Calculated properties

* C on N's site with added H near the interface of Si3N4 on the polar faces of GaN, 6.0 Å into the GaN from interface 2, the N face, (000-1), of GaN against Si3N4: DFT-HSE06 (remark: one site in one model; not checked against measurements) binding energy (positive if bound) relative to interstitial H 4.9 Å into the GaN (Fermi level at the VBM of GaN) 0.41 eV, binding energy (positive if bound) relative to interstitial H 4.9 Å into the GaN (Fermi level at mid-gap of GaN) 0.41 eV, binding energy (positive if bound) relative to interstitial H 4.9 Å into the GaN (Fermi level at the CBM of GaN) 0.41 eV